According to the Bethe-Salpeter equation for an X-ray absorption spectrum (on r²SCAN's bands), boric acid (H3BO3) (R-3, no. 148) has a cross-section at the first peak of the O K edge by the Bethe-Salpeter equation of 1.844 Mb.
At the the Bethe-Salpeter equation for an X-ray absorption spectrum (on r²SCAN's bands) level, K3(NO2)2I (C2/m, no. 12) (element: O) shows a cross-section at the first peak of the O K edge by the Bethe-Salpeter equation of 2.980 Mb.
According to the Bethe-Salpeter equation for an X-ray absorption spectrum (on r²SCAN's bands), arsenous acid (H3AsO3) (R3, no. 146) has a cross-section at the first peak of the O K edge by the Bethe-Salpeter equation of 2.282 Mb.
At the the Bethe-Salpeter equation for an X-ray absorption spectrum (on r²SCAN's bands) level, (NO2F)(ClF5) (Cm, no. 8) shows a cross-section at the first peak of the O K edge by the Bethe-Salpeter equation of 3.683 Mb.
At the the Bethe-Salpeter equation for an X-ray absorption spectrum (on r²SCAN's bands) level, NH3OF4 (R3m, no. 160) shows a cross-section at the first peak of the O K edge by the Bethe-Salpeter equation of 9.468 Mb.
At the the Bethe-Salpeter equation for an X-ray absorption spectrum (on r²SCAN's bands) level, rubidium iodate (RbIO3) (R3m, no. 160) shows a cross-section at the first peak of the O K edge by the Bethe-Salpeter equation of 2.905 Mb.